DFT results

PF₂O* → PFO* + F* on Ir(111) was studied in rev-vdW-DF2, where its breaking P-F bond distance at the TS equals 2.41 Å, its magnitude of the imaginary frequency at the transition state in the rigid-slab approximation equals 221 1/cm, its net Bader charge of the adsorbate at the transition state equals -0.54 e and its zero-point vibrational energy correction to the forward reaction barrier equals -0.05 eV.

PF₃* → PF₂* + F* on the Si-terminated (10-11) surface of hexagonal MoSi₂ was studied in rev-vdW-DF2, where its breaking P-F bond distance at the TS equals 1.90 Å, its magnitude of the imaginary frequency at the transition state in the rigid-slab approximation equals 206 1/cm, its net Bader charge of the adsorbate at the transition state equals -0.64 e and its zero-point vibrational energy correction to the forward reaction barrier equals -0.03 eV.

Within rev-vdW-DF2, *PF₃ → *PF₂ + *F on the Al/Ni-terminated NiAl(110) facet is found to have a breaking P-F bond distance at the TS of 2.39 Å, a magnitude of the imaginary frequency at the transition state in the rigid-slab approximation of 154 1/cm, a net Bader charge of the adsorbate at the transition state of -0.78 e and a zero-point vibrational energy correction to the forward reaction barrier of -0.06 eV.

Within rev-vdW-DF2, PFO* → PO* + F* on Rh(211) is found to have a breaking P-F bond distance at the TS of 2.20 Å, a magnitude of the imaginary frequency at the transition state in the rigid-slab approximation of 170 1/cm, a net Bader charge of the adsorbate at the transition state of -0.55 e and a zero-point vibrational energy correction to the forward reaction barrier of -0.04 eV.

Within rev-vdW-DF2, PF₃(a) → PF₂(a) + F(a) on the Si-terminated (111) face of NiSi₂ is found to have a breaking P-F bond distance at the TS of 1.94 Å, a magnitude of the imaginary frequency at the transition state in the rigid-slab approximation of 207 1/cm, a net Bader charge of the adsorbate at the transition state of -0.40 e and a zero-point vibrational energy correction to the forward reaction barrier of -0.04 eV.